Calculated properties

Formula & Space group & Theory & Formation energy [eV/atom] \\
\hline
monoclinic Ca$_2$Cu$_2$GaMg$_3$ & Cm, no. 8 & r2SCAN & -0.15 \\